Y-Zn-Ga compound Y3Zn2Ga4 (C2/m, No. 12) by r2SCAN meta-GGA → average Y Bader charge 1.62 e, average Zn Bader charge -0.57 e, average Ga Bader charge -0.93 e
Sr2Pd3As3 (Immm) by r2SCAN meta-GGA → average Sr Bader charge 1.43 e, average Pd Bader charge -0.41 e, average As Bader charge -0.54 e
Li2PbPuBr8 (lithium lead plutonium bromide) (P-1, No. 2) by r2SCAN+U → average Li Bader charge 0.90 e, average Pb Bader charge 1.23 e, average Pu Bader charge 2.10 e, average Br Bader charge -0.64 e
Sc3Sb2Te (P63/mmc) by r2SCAN+rVV10 → average Sc Bader charge 1.57 e, average Sb Bader charge -1.67 e, average Te Bader charge -1.35 e
Au5InSi (gold indium silicide) (P4/mmm, No. 123) by r2SCAN meta-GGA → average Au Bader charge -0.37 e, average In Bader charge 0.91 e, average Si Bader charge 0.97 e
Ba4Cu3In (Pmm2) by r2SCAN meta-GGA → average Ba Bader charge 1.02 e, average Cu Bader charge -0.99 e, average In Bader charge -1.11 e
NaScS2 (sodium scandium sulfide) (R-3m, No. 166) by r2SCAN meta-GGA → average Na Bader charge 0.86 e, average Sc Bader charge 1.89 e, average S Bader charge -1.38 e
Sc4PTeSe2 (P2/m, No. 10) by r2SCAN meta-GGA → average Sc Bader charge 1.60 e, average P Bader charge -2.04 e, average Te Bader charge -1.36 e, average Se Bader charge -1.51 e
Y-Fe-Ni compound Y2Fe2Ni15 (R-3m, No. 166) by r2SCAN meta-GGA → average Y Bader charge 1.75 e, average Fe Bader charge 0.41 e, average Ni Bader charge -0.29 e
Ni-Ga compound Ni3Ga2 (R-3m, No. 166) by r2SCAN meta-GGA → average Ni Bader charge -0.23 e, average Ga Bader charge 0.34 e
Ba3W2O9 (barium tungsten oxide) (R-3c, No. 167) by r2SCAN meta-GGA → average Ba Bader charge 1.65 e, average W Bader charge 3.02 e, average O Bader charge -1.22 e
Ir2HfSi (iridium hafnium silicide) (Cmcm, No. 63) by r2SCAN meta-GGA → average Ir Bader charge -1.37 e, average Hf Bader charge 1.86 e, average Si Bader charge 0.87 e
NH4NaPO3F·H2O (Pc) by r2SCAN+rVV10 → average Na Bader charge 0.90 e, average P Bader charge 3.86 e, average O Bader charge -1.49 e, average N Bader charge -1.21 e, average H Bader charge 0.54 e, average F Bader charge -0.86 e
Rb5Tc2O6 (C2/c) by r2SCAN meta-GGA → average Rb Bader charge 0.84 e, average Tc Bader charge 1.44 e, average O Bader charge -1.18 e
Zr5CP3 (P63/mcm) by r2SCAN meta-GGA → average Zr Bader charge 1.47 e, average C Bader charge -1.93 e, average P Bader charge -1.80 e
Li6AtBr5 (C2/m, No. 12) by r2SCAN meta-GGA → average Li Bader charge 0.91 e, average At Bader charge -0.85 e, average Br Bader charge -0.93 e
FrTcO4 (francium technetium oxide) (I41/amd, No. 141) by r2SCAN meta-GGA → average Fr Bader charge 0.95 e, average Tc Bader charge 2.58 e, average O Bader charge -0.88 e
Mg6GaGe2 (magnesium gallium germanide) (Immm, No. 71) by r2SCAN meta-GGA → average Mg Bader charge 1.51 e, average Ga Bader charge -3.10 e, average Ge Bader charge -2.99 e
Zr-Fe-Al compound ZrFeAl2 (P21/m, No. 11) by r2SCAN meta-GGA → average Zr Bader charge 1.36 e, average Fe Bader charge -2.49 e, average Al Bader charge 0.57 e
CdSbAt (P21/m, No. 11) by r2SCAN+rVV10 → average Cd Bader charge 0.50 e, average Sb Bader charge -0.13 e, average At Bader charge -0.37 e
Sc4C2TeSe (P-6m2) by r2SCAN meta-GGA → average Sc Bader charge 1.72 e, average C Bader charge -2.21 e, average Te Bader charge -1.11 e, average Se Bader charge -1.34 e
Na2W4O13 (sodium tungsten oxide) (P-1, No. 2) by r2SCAN meta-GGA → average Na Bader charge 0.91 e, average W Bader charge 3.12 e, average O Bader charge -1.10 e
Sc3Hf3TiN8 (scandium hafnium titanium nitride) (R-3m, No. 166) by r2SCAN meta-GGA → average Sc Bader charge 1.86 e, average Hf Bader charge 2.30 e, average Ti Bader charge 2.04 e, average N Bader charge -1.82 e
Au-Sn compound Au7Sn5 (P-1, No. 2) by r2SCAN meta-GGA → average Au Bader charge -0.50 e, average Sn Bader charge 0.70 e